The adsorbed product of the step Et* → CH2=CH2* + H* (earlier: Et is adsorbed alone) on clean Al(111) (adsorbate coverage of 0.91 per nm²) was studied in r²SCAN on r²SCAN+rVV10 geometries (remark: the product may have lower forms), where its work function with the adsorbate equals 4.11 eV.

N interstitial migration in α-beryllium oxide (path: the lowest for long-range travel, charge -3) was studied in GGA-PBEsol (remark: not checked against measurements), where its migration barrier equals 2.77 eV, its migration volume (positive if pressure raises the barrier) equals 3.5 Å³, its slope of the migration barrier with tensile biaxial strain in the (001) plane equals -17 meV/%, its slope of the migration barrier with tensile strain under uniaxial stress along [100] (minimum over orientations) equals -36 meV/% and its slope of the migration barrier with tensile strain under uniaxial stress along [100] (maximum over orientations) equals 48 meV/%.

Within r²SCAN+rVV10//rev-vdW-DF2, Ti(N(CH$_3$)$_2$)4(gas) + 2 SiH$_4$(gas) → TiSi$_2$(solid) + 2 HN(CH$_3$)$_2$(gas) + 2 CH$_3$NCH$_2$(gas) + 4 H$_2$(gas) (remark: this method missed its lab check, putting depositions too far uphill) is found to have an electronic reaction energy of 2.49 eV, a reaction free energy with each gas at 1 bar (200 °C) of -0.81 eV, a reaction free energy with each gas at 1 bar (300 °C) of -1.44 eV and a reaction free energy with each gas at 1 bar (400 °C) of -2.08 eV.

Within PBEsol ΔSCF on r²SCAN+rVV10 geometries, a C atom (in C2H5S; bonded to 2 H, C and S) of reacted EtSH (split into C2H5S (on Al) and H (on O)) on Al$_2$O$_3$(1-102) (α phase, clean surface) (adsorbate coverage of 0.82 per nm²) (remark: its lab check passed, but had no case like this; other products may be lower) is found to have a core-level C 1s binding energy (from the vacuum level of the adsorbate-free surface, calibrated to one measured line) of 290.32 eV.

Within r²SCAN+rVV10, the band of the antisymmetric Hf-O stretch of OH bonded to two Hf (4 modes per cell) on aminated monoclinic HfO2(001), with 3.8 bridging NH2 and 3.8 bridging OH per nm² (1.1 nm² cell) (remark: not checked against measurements; less sure, as it couples to atoms that were held) is found to have an infrared intensity (per cell, field normal to the surface) of 4.2 km/mol.

An O atom (bonded to 1 Ga and 2 Zn; 3.76 Å from the defect) at interstitial H (charge +1; as a hydroxyl; nearest metals Ga at 2.4 Å, Zn at 2.5 Å, Ga at 2.6 Å, Zn at 3.1 Å and Zn at 3.1 Å) in amorphous Ga-Zn-O with Ga:Zn = 1:1 was studied in HSE06 on r²SCAN geometries (remark: such values missed their lab check; a learned potential made the glass; includes a lasting rearrangement of the glass), where its quadrupole coupling C_Q of ¹⁷O equals 5.38 MHz.

Within HSE06, a Ca dopant on a La site in rhombohedral perovskite lanthanum aluminate (spin-polarized, total moment 2 μB at charge state +1 and 1 μB at charge state 0) (remark: such energies were too low in their lab check) is found to have a vertical emission energy if radiative (electron capture at charge +1) of 4.30 eV and a vertical photoionization energy (hole release from charge +1) of 1.16 eV.

An O atom (bonded to 1 In, 1 Ga and 1 Zn; 3.21 Å from the defect) at an O vacancy holding one H (charge -1; as H on metal; the missing O was bonded to 1 Ga and 3 Zn; nearest metals Ga at 1.8 Å, Zn at 1.9 Å, Zn at 2.5 Å, Zn at 2.9 Å and Zn at 3.3 Å) in amorphous 2:1:3 indium-gallium-zinc oxide was studied in r²SCAN (remark: not checked against measurements; a learned potential made the glass; it may ionize in a larger cell; metals trap two of the electrons, and in HSE06 such forms are almost never as stable as charge +1; without the cell's charged background, about 0.2 eV higher per unit of positive charge; with the core hole its sign may differ), where its initial-state O 1s binding-energy shift (relative to its element's mean in the defect-free film) equals -0.07 eV and its initial-state O 1s binding-energy shift (relative to the same atom without the defect) equals -0.16 eV.

Within rev-vdW-DF2, an ordered monolayer of the sulfonic acid C8H18O3S (R-SO3H → RSO3* + H*, R = octyl, H* on a surface anion) on bare (10-10) surface of AlN (surface density 4.32 molecules per nm², 2 in each cell) (remark: not checked against measurements) is found to have a reaction energy per molecule (from the uncoated surface and the gas, negative if favourable) of -4.90 eV and a reaction energy per area (from the uncoated surface and the gas, negative if favourable) of -21.2 eV/nm².

monoclinic HfO$_2$, space group P21/c, with Y on 3.12% and V on 3.12% of cation sites (zero external stress, random alloy modelled by one Hf$_{30}$YVO$_{64}$ SQS) was studied in r²SCAN (remark: not checked against measurements), where its energy relative to the polar Pca21 phase equals -52.6 meV per formula unit.

a Si dangling bond (backed by three Si) with B in place of the Si near the interface of nitrided SiO2 on Si(001) (z = 1.4 Å into Si, with z = 0 at interface 1) was studied in HISS (remark: one site in one model; not checked against measurements), where its passivation reaction energy (negative if exothermic) exchanging atoms with α-rhombohedral B and Si (Fermi level at mid-gap of Si) equals 0.61 eV.

the reaction CH3CCH3* → CH3CCH2* + H* on Al/Cu-terminated θ-CuAl2(101) was studied in harmonic transition-state theory on r²SCAN+rVV10//rev-vdW-DF2 (remark: the same calculation in rev-vdW-DF2 missed its lab check on barriers), where its log10 of the forward rate constant in s⁻¹ (200 °C) equals 4.1, its log10 of the forward rate constant in s⁻¹ (300 °C) equals 5.6, its log10 of the forward rate constant in s⁻¹ (400 °C) equals 6.6 and its log10 of the backward rate constant in s⁻¹ (300 °C, per site at unit coverages) equals 2.1.

An In atom (with a share of the trapped electrons; neighbours O at 2.17, 2.18, 2.30 and 2.35 Å; nearest metal In at 2.87 Å; 4.0 Å from the defect) at interstitial H (charge -1; as a hydroxyl; nearest metals Ga at 2.4 Å, Ga at 2.4 Å, In at 3.0 Å, In at 3.0 Å and Zn at 3.3 Å) in amorphous 3:1:1 indium-gallium-zinc oxide was studied in r²SCAN (remark: such values missed their lab check, which had only other elements; a learned potential made the glass; metals trap two of the electrons, and in HSE06 such forms are almost never as stable as charge +1; includes a lasting rearrangement of the glass), where its quadrupole coupling C_Q of ¹¹⁵In equals -355 MHz and its field-gradient asymmetry η equals 0.29.

An O atom (bonded to 1 Ga and 2 Zn; 3.88 Å from the defect) at interstitial H (charge -1; as a hydroxyl; nearest metals Zn at 2.4 Å, Zn at 2.4 Å, Ga at 2.5 Å, Zn at 2.9 Å and Zn at 3.1 Å) in amorphous Ga-Zn-O with Ga:Zn = 1:2 was studied in HSE06 on r²SCAN geometries (remark: such values missed their lab check; a learned potential made the glass; metals trap two of the electrons, and in HSE06 such forms are almost never as stable as charge +1; includes a lasting rearrangement of the glass), where its quadrupole coupling C_Q of ¹⁷O equals 4.29 MHz.

C diffusion along the Σ13 (31-40)[0001] symmetric tilt grain boundary in hcp Ru was studied in GGA-PBEsol (remark: the same calculation in r2SCAN missed its lab check), where its migration barrier of the interstitial C (along [0001]) equals 0.89 eV and its migration barrier of the interstitial C (along [5-720]) equals 2.01 eV.

The interstitial-substitutional C-F pair, with F replacing Rh and displaced from the ideal lattice site, in Rh (rhodium) [Fm-3m, cubic] (108-site cell, pair separation 4.62 Å, no common host neighbours, C with 6 and F with 3 Rh neighbours) was studied in r²SCAN, where its change in the relaxation volume on pairing equals -0.5 Å³, its largest displacement of a host atom equals 0.17 Å, its Bader charge of C equals -0.55 e, its shortest C-Rh distance equals 2.00 Å, its Bader charge of F equals -0.69 e and its shortest F-Rh distance equals 2.31 Å.